First-principles data

Within PBEsol, GaCuPCl in R3m is found to have a calculated smallest direct gap of 1.283 eV.
BeCd3S2Se2 in P3m1 was studied in RPBE (remark: doubtful; without LO-TO splitting), where its top optical phonon equals 641 cm-1.